Sn3Ge3Se5Te (P4mm), +1.6% biaxial strain parallel to (001), zero out-of-plane strain
functional: GW (G₀W₀@r2SCAN)
calculated VBM–CBM gap: 0.52 eV

TiNiCu4Al2 (Pmmm), (010) in-plane biaxial strain of -1%
functional: SevenNet-0 (machine-learned potential)
remark: doubtful: it relaxed to a cell whose proportions differ from the given one's by over 8%
cell volume per atom: 12.7 A^3/atom

Cd4Hg2SeSTe4 (C222), +1% biaxial strain in the (001) plane, other dimensions held
functional: GAM
E_strain: 0.760 meV atom⁻¹
average in-plane stress (tensile positive): 0.650 GPa

K7In5Sb4O16 (P2)
functional: SevenNet-0 (machine-learned potential)
cell volume per atom: 18.3 A^3/atom

SmAuO3 (Pm-3m)
functional: PET-OMat-S (machine-learned potential)
Voigt–Reuss–Hill shear modulus: 17.08 GPa
VRH-averaged elastic modulus E: 49.28 GPa
elastic stiffness constant C11: 251.2 GPa
elastic stiffness constant C12: 90.60 GPa
elastic stiffness constant C44: 0.90 GPa
isotropic Poisson ratio (VRH): 0.443

CoRu2Ag (P4/mmm)
functional: BLYP+SOC
remark: doubtful
net magnetic moment μ: 0.19 Bohr magnetons per atom

ScTiPbN (P-6m2)
functional: TM
remark: doubtful: it includes the strain energy of another functional's geometry
ΔEf: -1.11 eV atom⁻¹

Li2PbSi (F-43m)
functional: HSE06
calculated VBM–CBM gap: 0.00 eV

Cu4P2BrCl (I-4)
functional: r2SCAN
cell volume per atom: 19.2 A^3/atom

CdSc2Ni (P4/mmm)
functional: BEEF-vdW
calculated VBM–CBM gap: 0.00 eV

Y7Ni2TeSe (Imm2)
functional: r2SCAN
cell volume per atom: 25.6 A^3/atom

Mg7MnO8 (P4/mmm), ε_[110] = +0.5%, uniaxial
functional: rigid-ion Morse (force field)
cell volume per atom: 9.7 A^3/atom